Computed values

In2GaAlSb4 in P-4m2 by r2SCAN -> transverse speed of sound in a polycrystal 2.271 km/s, elastic Debye temperature 236.7 K
Pt2AgGa2 in P-3m1 by HISS -> calculated band gap 0.00 eV